Computed values

- Sc2CuAl (space group P4/mmm): PET-OMat-S (machine-learned potential) formation energy -0.4 eV per atom
- LiIrTe2 (space group P-3m1, #164): PET-OMAD-S (machine-learned potential) formation energy -0.5 eV per atom
- Ga5P3Sb2 (space group Imm2): r2SCAN formation energy -0.4 eV per atom
- ZrWSe2Te2 (space group P-6m2, #187): r²SCAN+rVV10 formation energy -0.6 eV per atom
- TiPtRu2 (space group P4/mmm): PET-OMat-S (machine-learned potential) formation energy -0.5 eV per atom
- CuAgZnSiS4 (space group I-4): rSCAN (remark: doubtful: it includes the strain energy of another functional's geometry) formation energy -0.6 eV per atom
- ordered In0.5Al0.25Ga0.25S0.5Te0.25Se0.25 (space group Pm, #6): LDA formation energy -0.5 eV per atom
- Al4B2As3Sb3 (space group P3m1): r2SCAN formation energy 0.1 eV per atom
- NaMgVO4 (space group Cmcm): LDA (remark: doubtful: it includes the strain energy of another functional's geometry) formation energy -2.7 eV per atom
- TiCuAl2 (space group P4/mmm): HSE06 (remark: doubtful: it includes the strain energy of another functional's geometry) formation energy -0.4 eV per atom
- Ca2AuNi2 (space group Immm, #71): r²SCAN+rVV10 formation energy -0.3 eV per atom
- CuNiCrS4 (space group I222, #23): vdW-DF-cx formation energy -0.6 eV per atom
- CsMgZn3P3 (space group Pmm2, #25): PBEsol formation energy -0.4 eV per atom
- Al2Sn2Si2O11 (space group P-1, #2): PBEsol+D3(BJ) (remark: doubtful: it includes the strain energy of another functional's geometry) formation energy -2.3 eV per atom
- KGaPH (space group P3m1, #156): HSE06 formation energy -0.5 eV per atom
- ordered ZnSe0.2Te0.8 (space group R3m, #160): PBEsol formation energy -0.4 eV per atom
- Mg2BiSbO6 (space group R-3, #148): SevenNet-0 (machine-learned potential) formation energy -1.9 eV per atom
- potassium nitrite (KNO2) (space group Amm2, #38): MACE-MPA-0 (machine-learned potential) (remark: doubtful: it relaxed to a cell whose proportions differ from the given one's by over 8%) formation energy -1.1 eV per atom [lab value: KNO2 (phase not stated): formation enthalpy = -88.5 kcal/mol (298 K)]
- Ta5Nb3Se4 (space group I4mm): BEEF-vdW formation energy -0.5 eV per atom
- ordered Ba2Se0.5S2.5 (space group Cm, #8): PET-OMAD-S (machine-learned potential) formation energy -1.6 eV per atom
- Sr2Cu2ZnO2Se2 (space group I4/mmm, #139): PBEsol formation energy -1.5 eV per atom
- In2BiS (space group R-3m): HSE06 (remark: doubtful: it relaxed to a cell whose proportions differ from the given one's by over 8%) formation energy -0.1 eV per atom
- WPt (space group Pmma, #51): MACE-MPA-0 (machine-learned potential) formation energy -0.2 eV per atom
- ScNb2B4 (space group Immm): LDA formation energy -0.9 eV per atom
- Hg2OS (space group Cm, #8): MACE-MPA-0 (machine-learned potential) formation energy -0.2 eV per atom
- ordered Mg0.2Hg0.8S0.6Te0.4 (space group I-4m2, #119): PBEsol formation energy -0.3 eV per atom
- BeMn4Se2Te3 (space group Cm, #8): r²SCAN+rVV10 (remark: not the ground state) formation energy -0.6 eV per atom
- Ta5VCN5 (space group P3m1, #156): LDA (remark: doubtful: it includes the strain energy of another functional's geometry) formation energy -1.3 eV per atom
- YWO4 (space group Cmmm, #65): PBEsol formation energy -2.7 eV per atom
- LiMoOsAl (space group F-43m, #216): RPA@r²SCAN formation energy -0.3 eV per atom
- MgPSe3 (space group R-3, #148): r²SCAN+D3(BJ) formation energy -0.7 eV per atom
- Nb8Ir (space group I4/mmm, #139): optB88-vdW (remark: doubtful: it includes the strain energy of another functional's geometry) formation energy -0.2 eV per atom